RuSi3O8 in Immm was studied in MS2 (remark: doubtful: it includes the strain energy of another functional's geometry), where its formation energy per atom equals -2.34 eV atom⁻¹.

Within hybrid DFT (HSE06), RuCo2NiSi2 in P3m1 (remark: doubtful) is found to have a formation energy per atom of -0.42 eV atom⁻¹.

VW8 in I4/mmm was studied in PET-OMat-S (machine-learned potential), where its formation energy per atom equals -0.04 eV atom⁻¹.

Within TM, LiYI4 in C2/m (remark: doubtful: it includes the strain energy of another functional's geometry) is found to have a formation energy per atom of -1.56 eV atom⁻¹.

Fe2Ni4SeS3 in Cm was studied in hybrid DFT (HSE06) (remark: doubtful: it includes the strain energy of another functional's geometry), where its formation energy per atom equals -0.04 eV atom⁻¹.

Within DFT (r2SCAN), CaPd5AlGa in I4mm is found to have a formation energy per atom of -0.75 eV atom⁻¹.

LaMnC2 in P41 was studied in DFT (PBEsol), where its formation energy per atom equals -0.21 eV atom⁻¹.

BaHgSb2 in P4/nmm was studied in MACE-MPA-0 (machine-learned potential) (remark: doubtful: it relaxed to a cell whose proportions differ from the given one's by over 8%), where its formation energy per atom equals -0.50 eV atom⁻¹.

Within DFT (r2SCAN), V3Ru2 in P4/mmm is found to have a formation energy per atom of -0.32 eV atom⁻¹.

Within rVV10, La2CCl2 in P-3m1 is found to have a formation energy per atom of -1.55 eV atom⁻¹.

Within DFT (LDA), Nb4Cu3Rh in Pmmm (remark: doubtful: it includes the strain energy of another functional's geometry) is found to have a formation energy per atom of -0.04 eV atom⁻¹.

Within MS1, In3Al3P2As4 in P3m1 is found to have a formation energy per atom of -0.42 eV atom⁻¹.

YInTi2O7 in Imma was studied in DFT (PBEsol), where its formation energy per atom equals -2.89 eV atom⁻¹.

Within DFT (r2SCAN), Ga4BP5 in R3m is found to have a formation energy per atom of -0.36 eV atom⁻¹.

Sr2FeMoSe6 in Fm-3m was studied in DFT (LDA) (remark: doubtful: it includes the strain energy of another functional's geometry), where its formation energy per atom equals -0.72 eV atom⁻¹.

Within hybrid DFT (HSE06), LaRu3Ni2 in P6/mmm (remark: doubtful: it includes the strain energy of another functional's geometry) is found to have a formation energy per atom of -0.01 eV atom⁻¹.

Within DFT (LDA), ZrOs2Sn in Fm-3m is found to have a formation energy per atom of -0.19 eV atom⁻¹.

Within PBEsol+D3, Ga2InPAs2 in P3m1 (remark: doubtful: it includes the strain energy of another functional's geometry) is found to have a formation energy per atom of -0.27 eV atom⁻¹.

Within DFT (r2SCAN), SrVMnP2 in I-4m2 (remark: doubtful) is found to have a formation energy per atom of -1.01 eV atom⁻¹.

KLi2LaCl6 in R3 was studied in hybrid DFT (HSE06), where its formation energy per atom equals -2.20 eV atom⁻¹.

ScTiZr6 in P-6m2 was studied in SCAN+rVV10 (remark: doubtful: it includes the strain energy of another functional's geometry), where its formation energy per atom equals 0.00 eV atom⁻¹.

C4H9Cl2F3O3PSeSb in P21/c was studied in r2SCAN+D3(BJ)-ATM, where its formation energy per atom equals -0.66 eV atom⁻¹.

Within WC, PtIrCu2Al6 in P3m1 (remark: doubtful: it includes the strain energy of another functional's geometry) is found to have a formation energy per atom of -0.60 eV atom⁻¹.

Within r2SCAN+D3(BJ), 1T-Lu2CCl2 in P-3m1 is found to have a formation energy per atom of -1.88 eV atom⁻¹.